Computed values

## MnP-type PdSi (space group Pnma)
r2SCAN + SOC results
remark: not checked against measurements
ballistic conductance per area (across the (001) plane): 0.456 ×10¹⁵ S/m²
ballistic conductance per area (across the (100) plane): 0.609 ×10¹⁵ S/m²
ballistic conductance per area (across the (010) plane): 0.487 ×10¹⁵ S/m²
ballistic conductance per area (across the (110) plane): 0.538 ×10¹⁵ S/m²
ballistic conductance per area (across the (101) plane): 0.578 ×10¹⁵ S/m²
ballistic conductance per area (across the (011) plane): 0.495 ×10¹⁵ S/m²